Computed values

InScTl2F6 [R-3] by r2SCAN shifted to the HSE06 gap -> refractive index at 589 nm (across c) 1.90, refractive index at 589 nm (along c) 2.07
Cs3RbCd2Cl8 [P-3m1] by r2SCAN+rVV10 shifted to the HSE06 gap -> refractive index at 589 nm (across c) 1.62, refractive index at 589 nm (along c) 1.67
strontium thioindate (SrIn2S4) [Cccm] by r2SCAN+rVV10 shifted to the HSE06 gap -> refractive index at 589 nm (along a) 2.56, refractive index at 589 nm (along b) 2.36, refractive index at 589 nm (along c) 2.35
CrGaS3 [Pnma] by r2SCAN shifted to the HSE06 gap -> refractive index at 589 nm (along a) 2.65, refractive index at 589 nm (along b) 2.78, refractive index at 589 nm (along c) 2.67
SmLaNI2Br [C2/m] by r2SCAN+rVV10 shifted to the HSE06 gap -> refractive index at 589 nm (at 6° from a) 2.29, refractive index at 589 nm (along b) 2.31, refractive index at 589 nm (nearly perpendicular to the ab plane) 2.39
Cr2HoNaO8 [I-4m2] by r2SCAN shifted to the HSE06 gap -> refractive index at 589 nm (across c) 2.16, refractive index at 589 nm (along c) 2.29
WSrN3 [C2/m] by r2SCAN shifted to the HSE06 gap -> refractive index at 589 nm (along b) 2.60, refractive index at 589 nm (at 25° from c) 2.60, refractive index at 589 nm (at 11° from a) 3.58
GdTbP2O8 [I-4m2] by r2SCAN shifted to the HSE06 gap -> refractive index at 589 nm (across c) 1.68, refractive index at 589 nm (along c) 1.75
IrLaSe3 [Pnma] by r2SCAN shifted to the HSE06 gap -> refractive index at 589 nm (along a) 3.83, refractive index at 589 nm (along b) 4.64, refractive index at 589 nm (along c) 3.81
Li4BeN2 [R-3m] by r2SCAN shifted to the HSE06 gap -> refractive index at 589 nm (across c) 2.01, refractive index at 589 nm (along c) 2.31
SnAgY3S7 [P63] by r2SCAN shifted to the HSE06 gap -> refractive index at 589 nm (across c) 2.78, refractive index at 589 nm (along c) 2.86
ScLuCCl2 [P3m1] by r2SCAN+rVV10 shifted to the HSE06 gap -> refractive index at 589 nm (across c) 3.29, refractive index at 589 nm (along c) 2.60
C13H18N4S [P-1] by r2SCAN+rVV10 shifted to the HSE06 gap -> refractive index at 589 nm (at 36° from a) 1.68, refractive index at 589 nm (at 26° from c) 1.76, refractive index at 589 nm (at 29° from b) 1.88
hexagonal dipraseodymium trioxide by r2SCAN shifted to the HSE06 gap -> refractive index at 589 nm (across c) 2.08, refractive index at 589 nm (along c) 2.05
ScRaNaSi2O7 [P21/m] by r2SCAN shifted to the HSE06 gap -> refractive index at 589 nm (at 27° from a) 1.72, refractive index at 589 nm (at 46° from c) 1.74, refractive index at 589 nm (along b) 1.75
Ca4NdO(BO3)3 [Cm] by r2SCAN shifted to the HSE06 gap -> refractive index at 589 nm (at 18° from c) 1.72, refractive index at 589 nm (along b) 1.73, refractive index at 589 nm (at 29° from a) 1.75